Simulation summary

ScRh6Al5 (space group Cmmm) / DFT (r2SCAN) / average Bader charge of Sc 1.57 e / average Bader charge of Rh -1.91 e / average Bader charge of Al 1.98 e
SrRhZnGa (space group R3m) / DFT (r2SCAN) / average Bader charge of Sr 1.36 e / average Bader charge of Rh -1.25 e / average Bader charge of Zn -0.13 e / average Bader charge of Ga 0.01 e
Sc4As3S (space group Cmmm) / DFT (r2SCAN) / 3d orbital population per Sc atom (occupied states) 1.8 / scandium 3d band centre (filled states only, Fermi level at zero) -3.23 eV / 4s orbital population per As atom (occupied states) 1.6 / arsenic 4s band centre (filled states only, Fermi level at zero) -11.36 eV / 4p orbital population per As atom (occupied states) 4.1 / arsenic 4p band centre (filled states only, Fermi level at zero) -3.23 eV
EuNpO4 (space group R-3m) / r2SCAN+U / reflectance trough wavelength 510 nm / dip reflectance 19 %